Computed values

rev-vdW-DF2 run on Ir(CH3C(O)CC(CH3)O)(CO)2 adsorbed on Ir(211) (remark: some starts fell apart, so it may be short-lived) finished: shortest bond from adsorbate Ir to surface Ir = 2.68 Å, d(C_ads–Ir_surf), shortest = 1.97 Å, d(O_ads–Ir_surf), shortest = 2.12 Å, maximum C-C bond length within the adsorbate = 1.51 Å, r(Ir–O) within the adsorbate = 2.20 Å, longest carbon-oxygen bond length in the adsorbate = 1.28 Å